First-principles data

[r2SCAN] orthorhombic MnFeZnAl (Pmmm): Poisson's ratio (Hill average) = 0.258, longitudinal speed of sound in a polycrystal = 5.624 km/s, transverse speed of sound in a polycrystal = 3.214 km/s, elastic Debye temperature = 450.7 K
[PBEsol] monoclinic Fe2SN3 (Pm): Poisson's ratio (Hill average) = 0.213, longitudinal speed of sound in a polycrystal = 8.755 km/s, transverse speed of sound in a polycrystal = 5.284 km/s, elastic Debye temperature = 846.5 K
[r2SCAN] monoclinic MoWNi8 (P2/m): Poisson's ratio (Hill average) = 0.377, longitudinal speed of sound in a polycrystal = 5.238 km/s, transverse speed of sound in a polycrystal = 2.330 km/s, elastic Debye temperature = 343.4 K
[r2SCAN] orthorhombic FeSN (Pmn2_1): Poisson's ratio (Hill average) = 0.189, longitudinal speed of sound in a polycrystal = 8.580 km/s, transverse speed of sound in a polycrystal = 5.315 km/s, elastic Debye temperature = 802.7 K
[r2SCAN] monoclinic HfTiAu2 (C2/m): Poisson's ratio (Hill average) = 0.353, longitudinal speed of sound in a polycrystal = 3.868 km/s, transverse speed of sound in a polycrystal = 1.844 km/s, elastic Debye temperature = 235.0 K
[PBEsol] Cr3Si-type V3Ni: Poisson's ratio (Hill average) = 0.295, longitudinal speed of sound in a polycrystal = 7.053 km/s, transverse speed of sound in a polycrystal = 3.803 km/s, elastic Debye temperature = 548.5 K
[rVV10] orthorhombic CrSeBr (chromium selenide bromide) (Pmmn): Poisson's ratio (Hill average) = 0.218
[r2SCAN] cubic K2LiRhH6 (Fm-3m): Poisson's ratio (Hill average) = 0.256, longitudinal speed of sound in a polycrystal = 4.738 km/s, transverse speed of sound in a polycrystal = 2.712 km/s, elastic Debye temperature = 393.8 K
[PBEsol] cubic YAu5 (F-43m): Poisson's ratio (Hill average) = 0.382
[SG4] Mo (molybdenum): Poisson's ratio (Hill average) = 0.305, longitudinal speed of sound in a polycrystal = 6.581 km/s, transverse speed of sound in a polycrystal = 3.485 km/s, elastic Debye temperature = 466.6 K [measured: Poisson's ratio 0.307, longitudinal speed of sound 6250 m/s (298 K), transverse speed of sound 3350 m/s (bcc), Debye temperature 379 K (calorimetric)]
[r2SCAN] rock-salt hafnium mononitride (Fm-3m): Poisson's ratio (Hill average) = 0.256, longitudinal speed of sound in a polycrystal = 6.041 km/s, transverse speed of sound in a polycrystal = 3.458 km/s, elastic Debye temperature = 505.5 K [measured: Poisson's ratio 0.25 (cubic), Debye temperature 291 K (NaCl type, 298 K, diffraction, X-ray Debye-Waller factors)]
[PBEsol] Pt2Fe2NiSi2 (Cm): Poisson's ratio (Hill average) = 0.349, longitudinal speed of sound in a polycrystal = 5.071 km/s, transverse speed of sound in a polycrystal = 2.442 km/s, elastic Debye temperature = 353.3 K
[PBEsol] monoclinic BiTeS (C2/m): Poisson's ratio (Hill average) = 0.343, longitudinal speed of sound in a polycrystal = 2.694 km/s, transverse speed of sound in a polycrystal = 1.317 km/s, elastic Debye temperature = 142.5 K
[PBEsol] tetragonal ScMnS2 (P4/mmm): Poisson's ratio (Hill average) = 0.267, longitudinal speed of sound in a polycrystal = 5.923 km/s, transverse speed of sound in a polycrystal = 3.340 km/s, elastic Debye temperature = 433.6 K
[PET-OMat-S (machine-learned potential)] Ta2VFe (Pm-3m): Poisson's ratio (Hill average) = 0.344, longitudinal speed of sound in a polycrystal = 4.731 km/s, transverse speed of sound in a polycrystal = 2.307 km/s, elastic Debye temperature = 312.9 K
[HSE06+D3(BJ)] rhombohedral GaTe (gallium(II) telluride) (R-3m): Poisson's ratio (Hill average) = 0.225